BaYPuO6 (P-31c, #163) by r²SCAN => elastic constant (C11) 161 GPa, elastic constant (C12) 93.5 GPa, elastic constant (C13) 46.7 GPa, elastic constant (C33) 64.6 GPa, elastic constant (C44) 31.7 GPa, elastic constant (C15) 11.4 GPa
Rb2LiTiF6 (Immm, #71) by r²SCAN+U => net magnetic moment 0.10 μB/atom
Ba2MgAg3 (Fmmm) by r²SCAN => absorption of a small sphere in water (400 to 700 nm) 42 μm²/μm³, absorption of a small sphere in water (700 to 1350 nm) 6.9 μm²/μm³
BiSb4S8 (F-43m, #216) by r²SCAN+rVV10 => unscreened plasma energy of free electrons 1.08 eV, lowest plasmon 0.64 eV, width of clear window above plasmon 0.00 eV, sunlight absorbed by an opaque piece 67 %, daylight through a 10 nm film 39 %, mean interband ε2 from 800 to 2500 nm 1.5
Ti5Co4Zn (P4/mmm, #123) by r²SCAN => electrons per atom (filled shells, Ti 3d) 3.0, band centre from the Fermi level (filled shells, Ti 3d) -2.12 eV, electrons per atom (filled shells, Co 3d) 7.8, band centre from the Fermi level (filled shells, Co 3d) -2.63 eV, electrons per atom (filled shells, Zn 3d) 9.9, band centre from the Fermi level (filled shells, Zn 3d) -7.34 eV
La2ZnCrO6 (P-1, #2) by r²SCAN+U => mean Bader basin volume (La) 17.4 Å³, mean Bader basin volume (Zn) 8.0 Å³, mean Bader basin volume (Cr) 6.6 Å³, mean Bader basin volume (O) 11.6 Å³
FeB-type HfSi by r²SCAN => elastic constant (C44) 86.6 GPa, elastic constant (C55) 105 GPa, elastic constant (C66) 154 GPa
LaMg2Ni3 (P6/mmm, #191) by r²SCAN => interband ε2 (0.5 eV) 27, interband ε2 (0.75 eV) 18, interband ε2 (1 eV) 14, interband ε2 (1.25 eV) 20, interband ε2 (1.5 eV) 22, interband ε2 (2 eV) 16
C15H15Br2Cu2N3O3 (P-1, #2) by HSE => computed band gap 2.29 eV
Cs3MoF8 (I-42m, #121) by HSE => sizes of the largest moments within atomic spheres (Mo) 0.60 μB
UCrC2 (Pnma, #62) by r²SCAN => plasma frequency 1.07 eV, rms Fermi velocity 1.18 ×10⁵ m/s, resistivity times mean free path 52.9 ×10⁻¹⁶ Ω m², lowest plasma frequency 0.96 eV, highest plasma frequency 1.16 eV, resistivity times mean free path along best axis 49.8 ×10⁻¹⁶ Ω m²
SrAg2Zn5 (Immm) by r²SCAN => nearest neighbours (Ag–Zn) 2.56 Å, nearest neighbours (Sr–Ag) 3.32 Å
RuBr3 (P63/mcm, #193) by r²SCAN+rVV10 => electrons per atom (filled shells, Ru 4d) 6.9, band centre from the Fermi level (filled shells, Ru 4d) -2.42 eV, electrons per atom (filled shells, Br 4p) 5.2, band centre from the Fermi level (filled shells, Br 4p) -3.29 eV
Hf2FeAl3 (R-3m, #166) by r²SCAN => absorption of a small sphere in water (400 to 700 nm) 15 μm²/μm³, absorption of a small sphere in water (700 to 1350 nm) 5.5 μm²/μm³
Zr2FeIr (Fm-3m, #225) by r²SCAN => net magnetic moment 0.28 μB/atom
Nb2CrFe (Fm-3m, #225) by r²SCAN => states at the Fermi level 0.50 per eV per atom
TlCrF4 (C2/c, #15) by r²SCAN+U => elastic constant (C11) 78.9 GPa, elastic constant (C12) 27.6 GPa, elastic constant (C13) 27.2 GPa, elastic constant (C22) 75.7 GPa, elastic constant (C23) 34.8 GPa, elastic constant (C33) 72.5 GPa
PrNi9Si2 (I41/amd, #141) by r²SCAN => permittivity at 633 nm (ε1) -11, permittivity at 633 nm (ε2) 24
Fe6CoPd (R-3m) by r²SCAN => interband ε2 (0.5 eV) 38, interband ε2 (0.75 eV) 57, interband ε2 (1 eV) 44, interband ε2 (1.25 eV) 29, interband ε2 (1.5 eV) 24, interband ε2 (2 eV) 20
NH4GdP4O12 (C2/c, #15) by r²SCAN => net magnetic moment 0.32 μB/atom
Eu2Ir2GeC (Immm) by r²SCAN => colour CIELAB (L*) 70, colour CIELAB (a*) 3, colour CIELAB (b*) 10, colour CIELAB (C*) 10
YCuGe (P63/mmc) by r²SCAN => nearest neighbours (Cu–Ge) 2.41 Å, nearest neighbours (Y–Cu) 3.07 Å
V5Ir4Pt (P4/mmm) by r²SCAN => electrons per atom (filled shells, V 3d) 3.9, band centre from the Fermi level (filled shells, V 3d) -2.06 eV, electrons per atom (filled shells, Ir 5d) 7.9, band centre from the Fermi level (filled shells, Ir 5d) -3.56 eV, electrons per atom (filled shells, Pt 5d) 8.9, band centre from the Fermi level (filled shells, Pt 5d) -4.26 eV
BaYPd2Ga2 (P-3m1, #164) by r²SCAN => permittivity at 633 nm (ε1) -4.7, permittivity at 633 nm (ε2) 9.2